According to PBEsol, diffusion of the pair of substitutional O and a vacancy on N sites along the Σ3 (112)[1-10] symmetric tilt grain boundary in rock-salt TiN (remark: not checked against measurements) has a defect segregation energy with respect to bulk TiN (negative = bound) of -1.14 eV.